CH2C(ads) → CH2(ads) + C(ads) on W(110) was studied in rev-vdW-DF2 (remark: not checked against measurements), where its energy change of the surface reaction, each species adsorbed on its own equals -0.32 eV.